First-principles data

Crystal, Space group, System, Method, Cell volume per atom [Å³/atom]
Hf₄Co₇Ge₆, Im3̄m, -1.2% equibiaxial strain in (110), PET-OMat-S (machine-learned potential), 14.0
V6GaSi, Pm-3, +3% biaxial strain in the (001) plane, MACE-MPA-0 (machine-learned potential), 13.6
SnSSe, P3m1, -, CHGNet 0.3.0+D3(BJ) (machine-learned potential), 23.4
TiWO₅, I4mm, under 6 GPa pressure, MACE-MPA-0 (machine-learned potential), 17.1
TaW4, C2/m, +2.4% biaxial strain in the (001) plane, EAM (force field), 16.7
TiPtSi, F-43m, -, GGA-PBE, 17.1
CdMnTe₂, P3̄m1, uniaxially strained by -3% along [0001], LDA, 23.8
W₆GaAl, Pm3̄, uniaxially strained by +1.2% along [110], PET-MAD-S 1.6 (machine-learned potential), 15.4